First-principles data

Formula & Symmetry & System & Functional & Result \\
\hline
Ag2TeCl6 & R-3 & - & r2SCAN+rVV10 & E_vac − E_CBM (monolayer) 4.32 eV; geometric thickness of one layer (without vdW radii) 2.93 angstrom; single-layer strain on separation from the parent crystal 0.3 %; stacking period per layer in the parent crystal 5.69 angstrom; min. interlayer contact length 3.55 angstrom \\
roterbärite (BiCuPdSe3) & - & holmium at the bismuth position, in the growth that favours it most & r2SCAN with HSE06 band edges & defect formation energy with EF halfway between the VBM and CBM 1.16 eV \\
LaScSb & I4/mmm & (101) surface, ending in half a plane of La over Sc & r2SCAN+rVV10 & workfunction 3.02 eV \\
Sr2Ti2As2OF2 & I4/mmm & (101) surface, ending in As over Ti, from the bulk band edges & r²SCAN & valence band maximum below the vacuum level 4.64 eV \\